Computed values

Calculations on neutral V_O in Ca2LaFeO6 [R-3] (supercell of 40 atoms) with DD-RSH-CAM (remark: not the ground state; doubtful) yield a theoretical widest gap near the Fermi level of 1.266 eV.

Calculations on Y6CoCu5 [Immm] with MACE-MPA-0 (machine-learned potential) yield a shear modulus (Hill average) of 33.49 GPa, a Young's modulus (Hill average) of 86.82 GPa, a Poisson's ratio (Hill average) of 0.296, a longitudinal speed of sound in a polycrystal of 4.378 km/s, a transverse speed of sound in a polycrystal of 2.356 km/s and an elastic Debye temperature of 284.4 K.

Calculations on a (110) film of Y2ZnIn (about 10 Å thick) with DFT-HSE06 yield a density of states within about 0.2 eV of the Fermi level of 0.701 states/eV per atom.

With vdW-DF3-opt2, we obtain for Ba2TiMoO6 [Fm-3m] (remark: doubtful) a density of states within about 0.4 eV of the Fermi level of 0.408 states/eV per atom.

Calculations on Bi_Zr in Al4Zr2C5 [R-3m] (1 out of 6) with DFT-PBEsol yield a density of states within about 0.4 eV of the Fermi level of 0.223 states/eV per atom.

Calculations on the (110) face of ZrAg4 [I4/m] (slab thickness = 13.9 Å) with DFT (LDA) yield a work function of 4.5 eV.

Calculations on Cr3C2 [R-3c] with DFT (LDA) yield a lowest optical phonon at the zone centre (negative if imaginary) of -104.5 cm⁻¹.

Calculations on Zn substituting for Ga in Y2Ir3Ga [R-3m] (1 in 4) with PET-OMAD-S (machine-learned potential) yield a substitution energy of 0.8 eV.

With r²SCAN+D3(BJ)-ATM, we obtain for the (100) face of Zr2Zn3 [P4/mbm] (slab thickness = 6.5 Å) a surface energy of 2.0 J/m2.

With PET-OMat-S (machine-learned potential), we obtain for neutral V_N (next to 3 Nb and 3 Ta) in ordered Ta0.6Nb0.4N [P-6m2] (relative to the pure elements, supercell of 40 atoms) a formation energy of 3.7 eV.

With r²SCAN+SOC, we obtain for Pt_Ag in Y2AgSn [P4/mmm] (dopant: Pt, 25%) a density of states within about 0.4 eV of the Fermi level of 0.624 states/eV per atom.

Calculations on La_Ta in baddeleyite-type TaNO (1 out of 8) with DSH yield a theoretical widest gap near the Fermi level of 3.158 eV and a theoretical gap between filled and empty levels of 3.158 eV. Experiment gives undoped TaNO (P21/c) a band gap of 2.29 eV.

Calculations on Sc2AlNbO7 [Cm] with SevenNet-l3i5 (machine-learned potential) yield a formation energy of -3.1 eV/atom.

With HSE12, we obtain for the (010) surface of Bi4SeTe5 [C2/m] (8.7 Å film) a theoretical smallest direct gap of 0.729 eV.

Calculations on neutral V_Pt (site 3 of 3) in La2Pt4Ga3Si [C222] (supercell of 30 atoms) with DFT-HSE06 yield a density of states within about 0.4 eV of the Fermi level of 0.431 states/eV per atom.

Calculations on P_Si in GeSiC [I-4m2] (1 out of 10) with DFT (LDA) (remark: doubtful: it includes the strain energy of another functional's geometry) yield a substitution energy of 0.9 eV.

With r²SCAN+D3(BJ), we obtain for N substituting for O (next to 1 Ge and 2 Zr) in Zr2TiGeO8 [Cmmm] (1 in 32) (remark: doubtful: it includes the strain energy of another functional's geometry) a substitution energy of 5.0 eV.

Calculations on the (11-20) face of Pt3Cu4Al [R3m] (slab thickness = 4.1 Å) with DFT-r2SCAN yield a mean distance to the nearest neighbour of 2.470 Å, a distance between the film's outermost nuclei of 3.047 Å and a shortest distance between two atoms of 2.323 Å.

Calculations on the (100) surface of SrCo2Ga2 [P4/nmm] (8.3 Å film) with DFT-PBEsol yield a mean distance to the nearest neighbour of 2.447 Å, a distance between the film's outermost nuclei of 7.374 Å and a shortest distance between two atoms of 2.252 Å.

Calculations on the (11-20) face of In4AlN2As3 [R3m] (slab thickness = 5.9 Å) with DFT-PBEsol yield a surface energy of 0.6 J/m2.

Calculations on the (100) face of SrNi2P2 [I4/mmm] (slab thickness = 3.9 Å) with HISS yield an ionization energy of 5.2 eV.

With HSE06@PBE, we obtain for ordered GaSe0.5S0.5 [R3m] a theoretical band gap of 2.1 eV.

With SCAN, we obtain for CSi7 [C2/m] a density of states within about 0.4 eV of the Fermi level of 0.395 states/eV per atom.

Calculations on Na4Zn2TiSnS2Se6 [Cm] with BEEF-vdW (remark: doubtful: it includes the strain energy of another functional's geometry) yield an energy of mixing from Na2ZnSnSSe3 and Na2ZnTiSSe3 in the Cm structure of 0.367 meV/atom.